First-principles data

titanium ditelluride (0001) [P-3m1]/Bi2Al4O9 (010) [Pbam] interface / r²SCAN+rVV10 with HSE06 band edges (remark: this method failed a lab check: a barrier's change between two metals on one substrate) / Schottky barrier Φ_n: 2.32 eV / Schottky barrier Φ_p: 1.54 eV
scandium dihydride–aluminum nitride (000-1) interface / r²SCAN with HSE06 band edges (remark: this method failed its lab check) / Schottky barrier Φ_n: 2.24 eV / Schottky barrier Φ_p: 3.37 eV
potassium–Ga2AsSb (001) interface / r²SCAN with HSE06 band edges (remark: this method failed a lab check: a barrier's change between two contacts on one III–V crystal; this method failed a lab check: a barrier's change between two nitrides or other such compounds on Si or Ge) / Schottky barrier Φ_n: -0.21 eV / Schottky barrier Φ_p: 0.62 eV
calcium–cadmium sulfide (10-10) interface / r²SCAN with HSE06 band edges (remark: this method failed a lab check: a barrier's change between two contacts on one III–V crystal; this method failed a lab check: a barrier's change between two nitrides or other such compounds on Si or Ge) / Schottky barrier Φ_n: -0.26 eV / Schottky barrier Φ_p: 2.42 eV
Ni2Ga3–AlGaN2 (0001) interface / r²SCAN with HSE06 band edges (remark: this method failed its lab check) / Schottky barrier Φ_n: 1.76 eV / Schottky barrier Φ_p: 2.42 eV
interface between a-Sc0.9Sr0.1O1.45 and silicon / r²SCAN with hybrid band edges (remark: a learned potential made the glass; this method failed its lab check) / conduction band lineup (Sc0.9Sr0.1O1.45 measured from Si): 1.682 eV / valence band lineup (Si measured from Sc0.9Sr0.1O1.45): 3.112 eV
1L-InSe/platinum (110) / r²SCAN+rVV10 with HSE06 band edges (remark: this method failed a lab check: a barrier's change between two contacts, against spectra) / Schottky barrier Φ_n: 0.605 eV / Schottky barrier Φ_p: 1.807 eV
lithium–In2AsP (110) interface / r²SCAN with HSE06 band edges (remark: this method failed a lab check: a barrier's change between two contacts on one III–V crystal; this method failed a lab check: a barrier's change between two nitrides or other such compounds on Si or Ge) / Schottky barrier Φ_n: -0.92 eV / Schottky barrier Φ_p: 1.67 eV
iridium–SiGe (110) interface / r²SCAN with HSE06 band edges / Schottky barrier Φ_n: 0.76 eV / Schottky barrier Φ_p: 0.27 eV
Ru2Si–silicon (111) interface, with O segregation / r²SCAN with HSE06 band edges (remark: this method failed its lab check) / Schottky barrier Φ_n: 0.67 eV / Schottky barrier Φ_p: 0.45 eV
trichromium silicide (110) [Pm-3n]/hafnium triselenide (001) [P21/m] interface / r²SCAN+rVV10 with HSE06 band edges (remark: this method failed a lab check: a barrier's change between two metals on one substrate) / Schottky barrier Φ_n: 0.01 eV / Schottky barrier Φ_p: 0.81 eV
1L-HfSe2/molybdenum disilicide (110) / r²SCAN+rVV10 with HSE06 band edges (remark: this method failed a lab check: a barrier's change between two contacts, against spectra) / Schottky barrier Φ_n: 0.221 eV / Schottky barrier Φ_p: 0.915 eV
nickel (111)–TiO2-terminated strontium titanate (001) interface / r²SCAN+rVV10 with HSE06 band edges / Schottky barrier Φ_n: 0.46 eV
monolayer ZrSe2 on HfN(100) / r²SCAN+rVV10 with HSE06 band edges (remark: this method failed a lab check: a barrier's change between two contacts, against spectra) / Schottky barrier Φ_n: 0.189 eV / Schottky barrier Φ_p: 0.853 eV
TaIr–diamond (111) interface / r²SCAN with HSE06 band edges (remark: this method failed its lab check) / Schottky barrier Φ_n: 4.18 eV / Schottky barrier Φ_p: 1.12 eV
ScIr on InAlAs2(001) / r²SCAN with HSE06 band edges (remark: this method failed its lab check) / Schottky barrier Φ_n: 0.50 eV / Schottky barrier Φ_p: 0.86 eV
Y2Au–silicon (100) interface / r²SCAN with HSE06 band edges (remark: this method failed its lab check) / Schottky barrier Φ_n: 0.11 eV / Schottky barrier Φ_p: 1.01 eV
C2/m CuAl(001) on I-42d AgGaS2(101) / r²SCAN+rVV10 with HSE06 band edges (remark: this method failed a lab check: a barrier's change between two metals on one substrate) / Schottky barrier Φ_n: 0.80 eV / Schottky barrier Φ_p: 1.47 eV
Pt substituting for Ni at the NiSi(001)/Si(001) interface, 2D concentration of 1.12×10¹⁴ atoms per cm² / HSE (remark: an idealized interface; the same calculation in r2SCAN failed its lab check) / electron Schottky barrier height: 0.89 eV / φ_B,p: 0.26 eV
vanadium nitride (100) [Fm-3m]/NaTlO2 (10-14) [R-3m] interface / r²SCAN+rVV10 with HSE06 band edges (remark: this method failed a lab check: a barrier's change between two metals on one substrate) / Schottky barrier Φ_n: -0.50 eV / Schottky barrier Φ_p: 2.33 eV
I41/amd Mo2N(001) on Fm-3m CaO(100) / r²SCAN+rVV10 with HSE06 band edges (remark: this method failed a lab check: a barrier's change between two metals on one substrate) / Schottky barrier Φ_n: 1.49 eV / Schottky barrier Φ_p: 3.82 eV
Ti3Au–InAlAs2 (110) interface / r²SCAN with HSE06 band edges (remark: this method failed its lab check) / Schottky barrier Φ_n: 0.39 eV / Schottky barrier Φ_p: 0.97 eV
Si(111)/ZrSi(001) heterointerface with B atoms occupying Si sites, 2D concentration of 1.95×10¹⁴ atoms per cm² / r²SCAN (remark: a nearly equal site gives another shift; a lone dopant may differ; an idealized interface; this method failed its lab check) / electron Schottky barrier height: 0.67 eV / φ_B,p: 0.11 eV
Rh2Si–silicon (100) interface, with Al segregation / r²SCAN with HSE06 band edges (remark: this method failed its lab check) / Schottky barrier Φ_n: 0.65 eV / Schottky barrier Φ_p: 0.47 eV